Within r²SCAN, Ga2Pd6Ni (Fmmm) is found to have a formation energy of -0.4 eV/atom. Within r²SCAN, the Mössbauer hyperfine parameters of 155Gd in CuGdCaSeS2 (Cmcm) is found to have an isomer shift against a source in SmPd3 (Gd) of 0.55 mm/s, a quadrupole coupling (Gd) of 3.05 mm/s, a field gradient Vzz (Gd) of 6.94 ×10²¹ V/m² and a field gradient's asymmetry (Gd) of 0.32. Sr6N3H2I (P-3m1) was studied in r²SCAN, where its volume equals 22 Å³/atom. Within r²SCAN, PdIr4V5 (P4/mmm) is found to have a largest spin moment within a sphere of 0.78 μB. YPbLiF6 (P-31c) was studied in r²SCAN, where its hole mass (in the ab plane) equals 2.1 m_e and its hole mass (along c) equals 1.1 m_e. HfVSe4 (P2/m) was studied in r²SCAN+rVV10, where its volume equals 24 Å³/atom. Within r²SCAN shifted to the HSE06 gap, PdGeSbO6 (C2/c) is found to have a calculated onset above band gap of 0.10 eV, an onset of direct absorption at 10 per μm of 2.20 eV, a direct absorption at 589 nm of 4.9 per μm and an efficiency of an ideal solar cell 0.5 μm thick by direct absorption of 26.3 %. monoclinic Al13Co4 (C2/m) was studied in r²SCAN, where its mean Bader basin volume (Co) equals 30.5 Å³ and its mean Bader basin volume (Al) equals 8.9 Å³.